Computed values

r2SCAN+rVV10 run on polar orthorhombic (Pca21) HfO2 with Sb on 18.8% of the cation sites and compensating vacancies on 4.69% of the O sites, cell and ions relaxed to zero stress, single Hf26Sb6O61 SQS cell finished: average Born effective charge of Sb = 4.28 e, average Born effective charge of Hf = 5.25 e, average Born effective charge of O = -2.66 e